Simulation summary

crystal	system	theory	minimum adsorbate–surface O–Ru distance [Å]	C–H bond distance in the adsorbate [Å]	d(C–C) in the adsorbate [Å]	C–O bond distance in the adsorbate [Å]
CH3CH2O adsorbed on Ru(0001) already carrying 9.8 O adatoms per square nanometre	1.02 nm² cell	rev-vdW-DF2	2.11	1.10	1.51	1.46